| Compound | Theory | Energy from the start [eV] |
|---|---|---|
| GaN: GaN with 1 F, 1 Mg and 2 H added, and 1 Ga and 1 N removed, in charge state +1, structure 238781 | PBEsol | -2.05 |
| SiC: 4H-SiC with 2 Cl and 1 H added, in charge state +2, structure 19404d | PBEsol | -1.80 |
| Ru: the Ru(0001) surface with 1 Cl, 1 O and 2 H added, structure fbd0fd | PBEsol | -0.12 |
| Ge: the Ge(001) surface with 3 O and 2 H added, structure cf6257 | r²SCAN | -0.04 |
| HfO2: the (−111) surface of monoclinic HfO2 with 1 C, 1 O and 2 H added, structure 137b64 | PBEsol | -1.41 |
| Si: the Si(001) surface with 1 Cl, 1 P, 1 Si and 2 H added, structure 59d593 | PBEsol | -3.70 |
| MoSe2: monolayer MoSe2 with 3 H added and 2 Se removed, structure 81dd48 | PBEsol | -0.18 |
| SiO2: α-quartz with 1 N and 2 Si added, and 1 O removed, in charge state −1, structure cc70b4 | r²SCAN | -6.96 |
| Al2O3: α-Al2O3 with 4 N added and 2 O removed, in charge state −2, structure 378a0f | PBEsol | -0.71 |
| Cu: the Cu(111) surface with 3 O and 3 H added, structure 2092c6 | PBEsol | -0.25 |
| In2O3: In2O3 with 1 Ga, 1 O and 1 H added, and 1 In removed, in charge state +1, structure 41832c | PBEsol | -0.48 |
| ZrO2: monoclinic ZrO2 with 2 Cl and 1 F added, and 2 O removed, in charge state +1, structure d01b66 | PBEsol | -1.60 |